Calculated properties

formula	space group	case	functional	remark	result
amorphous Si2N2O with surface concentrations [NH2] = 1.7 nm⁻², [OH] = 3.4 nm⁻² and [NH] = 3.4 nm⁻²	-	etch step (*O)2Si(OH)2 + H2O(g) → (*O)Si(OH)3 + *OH (H2O breaking the Si-O back bond; once the site has reacted with 1 H2O), Si site, reactant r(Si-O) = 1.60, 1.63, 1.63, 1.63 Å, rupture of the 1.60 Å bond, A_cell = 1.18 nm²	HSE06-D3(BJ)//r²SCAN+rVV10	not checked against measurements; one patch of a glass that a learned potential made; one site of one small amorphous model; the surface is metastable, as it has a lower form	adsorption energy ΔE_ads of the unreacted species (more negative = more strongly bound) -0.75 eV; ΔEr for the best of the sites examined (separated reactants to product) -0.96 eV
boron nitride	F-43m	arsenic in an interstitial position (As_i), lowest-energy state along the hop path	PBEsol	a rival form or path lies close; not checked against measurements	lowest principal value of the defect elastic dipole, q = -1, Fermi energy at the valence-band maximum (expansion positive) 44.2 eV; P2 (principal elastic dipole components ordered P1 ≤ P2 ≤ P3, positive = expansive), q = -1, EF = E_VBM 49.0 eV; largest principal elastic dipole component, q = -1, Fermi level referenced to and set at the VBM (positive sign for lattice dilation) 78.7 eV
the intermediate in the aqueous oxidation of the Si-Ge bond of Si(GeH3)2(OH)-GeH3 (a cluster model of SiGe) by H2O2 with HCl	-	3 further explicit waters, etchant at 1 mol/L, its parts already together, multistep oxidation; at this point: adduct	ωB97M-V/SMD//B3LYP-D4	-	Si–Ge(leaving group) Wiberg bond index 0.94; IAO partial charge of the central Si 0.55 e; IAO charge on the leaving Ge 0.23 e
Sc_Si defect in the first atomic layer of Si-terminated t-WSi2(112)	-	-	rev-vdW-DF2	this method missed its lab check on pure metals	reaction energy ΔE for host + Sc(s) → Sc-substituted host + Si(s) -1.07 eV; segregation energy ΔE_seg referenced to a like site 4.4 Å beneath the surface (negative values favour this site) -1.99 eV
monoclinic HfO2(001)/amorphous SiO2 stack	-	O atom (bonded to 1 H at 0.97 Å and 2 Si at 1.71 to 1.76 Å; bonded to the added H; 2.4 Å into the amorphous SiO2 from the interface) at interstitial H (charge +1; 3.3 Å into the amorphous SiO2 from the interface) in a stack	HSE06 ΔSCF	atoms' shifts narrowly missed their lab check; one small model of the interface	O 1s core-level shift (CLS) referenced to the same atom in the defect-free cell 4.06 eV
ZnF2 adsorbed on Pt(111)	-	-	rev-vdW-DF2	this method missed its lab check	binding energy to the surface (negative if bound) -1.07 eV; energy of formation from Zn(s), HF(g) and H2(g) -0.65 eV
alpha-alumina	R-3c	yttrium incorporated on the aluminum sublattice complexed with zinc incorporated on the aluminum sublattice (YAl–ZnAl), spin-1/2 center with charge 0 and roughly C1 symmetry	HSE06	-	combined contribution of all aluminum atoms to the net spin magnetisation -0.02 electrons; combined contribution of all oxygen atoms to the net spin magnetisation 1.00 electrons; combined contribution of all yttrium atoms to the net spin magnetisation 0.01 electrons; combined contribution of all zinc atoms to the net spin magnetisation 0.01 electrons
α-cristobalite SiO2(101) slab bearing 4.9 single silanols (≡Si-OH) per square nanometer of surface	-	band of the Si-O stretch of OH bonded to Si (mixed with the motion of the slab's own bonds; bend of OH bonded to Si; 5 modes per cell) at the reacting site before the step O-Hf(C5H5)(OH)2* + H2O → O-Hf(OH)3* + CpH (earlier: HfCp(NMe2)3 binds at O-H and loses NMe2 as HNMe2, then H2O replaces the grafted group's NMe2 with OH, releasing HNMe2 (twice)), slab model with a cell area of 1.6 nm²	rev-vdW-DF2	not checked against measurements	per-cell infrared absorption intensity for light polarized normal to the surface 250 km/mol
wurtzite gallium nitride	P63mc	iron incorporated on the gallium sublattice complexed with magnesium incorporated on the gallium sublattice (FeGa–MgGa), spin-5/2 center with charge -1, near-Cs symmetry	r²SCAN on HSE06 geometries	-	combined contribution of all iron atoms to the net spin magnetisation 3.98 electrons; combined contribution of all gallium atoms to the net spin magnetisation 0.12 electrons; combined contribution of all magnesium atoms to the net spin magnetisation 0.01 electrons; combined contribution of all nitrogen atoms to the net spin magnetisation 0.89 electrons
diffusion of the pair of substitutional S and a vacancy on Ni sites along the (111) twin boundary in MnP-type NiSi	-	-	r2SCAN	not checked against measurements	E_segr vs the same defect in bulk NiSi (<0 = bound) -1.22 eV
amorphous oxide with a metal composition of In:Ga:Zn = 2:1:1	-	O atom (neighbours Ga at 1.81 Å (which has 4 O), Zn at 1.95 Å (4 O), In at 2.04 Å (5 O)), defect-free, melt-quenched sample 5, broadened by 1 eV, energy scale aligned to the experimental peak of ZnO	LAK with a full core hole on r²SCAN geometries	such values missed their lab check; a learned potential made the glass	E_onset (O K-edge, σ = 0.25 Mb) 531.54 eV; normalized first moment of the O K-edge XAS spectrum over 528–548 eV 538.74 eV; photon energy of the 1st of 4 absorption maxima at the oxygen K edge 534.1 eV; O K-edge XAS peak position (peak 2 of 4) 536.0 eV; energy of the 3rd of 4 absorption maxima at the oxygen K edge 539.0 eV; energy of the 4th of 4 peaks in the oxygen K-edge X-ray absorption spectrum 542.4 eV
diamond cubic silicon	-	substitutional gold dopant complexed with oxygen in an interstitial position (Au_Si–O_i), N↑ − N↓ equivalent to 1 μB at q = 0 and 0 μB at q = -1	HSE06	such barriers missed their lab check, and real ones can be far lower	classical electron capture barrier at charge 0 from the configuration coordinate diagram 0.22 eV; electron capture barrier from Marcus theory (initial charge state 0) 0.18 eV; non-radiative hole-capture barrier by Marcus theory, starting from charge state -1 0.65 eV
reaction Cu(iPr-amd)* + H* → Cu* + HiPr-amd* on Al/Cu-terminated θ-CuAl2(101)	-	HiPr-amd: N,N'-diisopropylacetamidine, iPr-amd: N,N'-diisopropylacetamidinate	rev-vdW-DF2	this method missed its lab check	ETS − EIS, with the reactants adsorbed separately as the initial state 1.39 eV
β-Si3N4(0001) surface terminated with 6.0 NH2 and 6.0 NH per nm²	-	band of the C-C stretch of CH bonded to two C and Ru (mixed with the bend of CH bonded to two C and Ru; the higher in wavenumber of 2 such; one mode per cell) at the reacting site after the step Ru(chd)(CO)3 → Ru(chd)(CO)2* + CO (chd = 1,3-cyclohexadiene), slab model with a cell area of 1.5 nm²	r²SCAN+rVV10	not checked against measurements; the product may have lower forms	per-cell infrared absorption intensity for light polarized normal to the surface 2.0 km/mol
Si vacancy near the interface of nitrided SiO2 on Si(110)	-	depth 2.7 Å in Si (interface 1), site coordinated by 4 Si	HISS	one site in one model; one charge is only metastable; a nearby site is lower; a lower state of another sort isn't counted; the same calculation in HSE06 missed its lab check	(-1/-2) charge transition level above the Si VBM 1.48 eV
amorphous InGaZnO4 surface with an OH density of 6.9 nm⁻²	-	reaction O-H* + O-SiH2I* → (O)2SiH2* + HI (later ligand exchange; following O-H* + SiH2I2 → O-SiH2I* + HI; the grafted Si is bonded to one O of the surface), 1.16 nm² simulation cell	transition-state theory on HSE06-D3(BJ)//r²SCAN+rVV10	r2SCAN+rVV10 missed its lab check on barriers; one patch of a glass that a learned potential made; the forward barrier counts from a state in which a bond has already changed; the saddle may be that of another motion	log10[k(100 °C)/s⁻¹], starting from an intermediate 6.3; log10[k(200 °C)/s⁻¹], starting from an intermediate 7.7; log10[k(300 °C)/s⁻¹], starting from an intermediate 8.6; log10[k(400 °C)/s⁻¹], starting from an intermediate 9.3